Q: What does r2SCAN ΔSCF on r2SCAN+rVV10 geometries give for a C atom (in a molecule with no bond to the surface; bonded to 3 H and Si; one of 2 alike) of intact adsorbed SiMe2(OMe)2 on SiO2(101) (α-cristobalite, single SiOH: 4.9 nm⁻²) (coverage 0.61 per nm²) (remark: not checked against measurements)?
A: The core-level C 1s binding-energy shift (relative to C bonded to 3 H and Si in gaseous SiMe2(OMe)2) is 0.15 eV, the initial-state part of the C 1s shift (relative to C bonded to 3 H and Si in gaseous SiMe2(OMe)2) is 0.74 eV and the final-state (screening) part of the C 1s shift (relative to C bonded to 3 H and Si in gaseous SiMe2(OMe)2) is -0.59 eV.